TiW2 [Fd-3m] / RPA@r2SCAN / enthalpy of formation: 0.08 eV atom⁻¹
α-MoTe2, +2% uniaxial strain along [11-20], other dimensions held / r2SCAN+rVV10 / average distance from each atom to its closest neighbor: 2.723 Å / minimum first-shell distance around Mo: 2.723 Å / longest Mo–X distance (X = first-shell neighbor): 2.736 Å
B20 AlPd, -1% biaxial strain in the (001) plane / MEAM (force field) (remark: without LO-TO splitting) / highest phonon wavenumber at q = 0 (without LO–TO splitting): 323 1/cm
Nb2PtTa2 [Cm] / PBEsol / density of states N(E) averaged over approximately EF ± 0.4 eV: 0.847 states/eV per atom / modulus of rigidity (Hill average): 77.33 GPa / E_VRH: 207.4 GPa / max. Γ phonon freq. (computed cell): 220.2 1/cm / mixing enthalpy with respect to C2/m Nb4Pt and C2/m Ta4Pt: -0.408 meV atom⁻¹ / VRH Poisson's ratio: 0.341
B12CSi [R3m] / HSE06 (remark: doubtful: the cell and its end members may not have kept one structure) / mixing enthalpy with respect to R-3m B6C and R-3m B6Si: 16.92 meV atom⁻¹
Ag4Cu2Ni [I4/mmm] / r2SCAN / ρ_calc: 9.308 g cm⁻³ / average distance from each atom to its closest neighbor: 2.645 Å / lattice parameter a: 5.610 Å / c: 6.997 Å / average Ag-site bond length (10 nearest neighbors): 2.709 Å
Cd4SSeTe2 [R3m], +1% biaxial strain in the (0001) plane, other dimensions held / PBEsol (remark: without LO-TO splitting) / highest phonon wavenumber at q = 0 (without LO–TO splitting): 259 1/cm
AlAs2B [P-4m2] / PBEsol / V/N: 18.0 A^3/atom
Al4Cu3Pt [P4/mmm] / r2SCAN+rVV10 / V/N: 13.3 A^3/atom
AsPb4Sb3Sr2 [Cm] / r2SCAN / V/N: 34.3 A^3/atom
AlCaNi3Zn [P2/m], -1% uniaxial strain along [100] / BEEF-vdW / V/N: 15.4 A^3/atom
Sr3FeO [Pm-3m] / r2SCAN / V/N: 27.2 A^3/atom